Compound  Case  Method  Remark  Result
surface step CH2CH* + O* → CH2C* + OH* on the (110) face of molybdenum  -  rev-vdW-DF2  not checked against measurements  ΔE_rxn (species adsorbed separately) 0.90 eV
surface step CH3C(CH)CHC(CH2)CH2* + O* → CH3C(C)CHC(CH2)CH2* + OH* on the (10-15) face of ruthenium  -  optB88-vdW//rev-vdW-DF2  not checked against measurements  ΔE_rxn (species adsorbed separately) -0.13 eV
densified amorphous SiO2  reaction Si-O + H2O → Si-OH + H-O of one molecule with one Si-O bond, lowest found in a search over such bonds  PBE0-D3(BJ) on r2SCAN+rVV10 geometries  the same calculation in r2SCAN+rVV10 missed its lab check on reaction energies; the glass is a bond-switching model  ΔE_rxn (vs. free molecule + empty glass, negative = favourable) -0.86 eV
the reaction TiCl4* → TiCl3* + Cl* on Al-terminated Al3Ti(110)  -  RPBE//rev-vdW-DF2  this method puts whole depositions too far uphill  ΔE_rxn (species adsorbed separately) 0.24 eV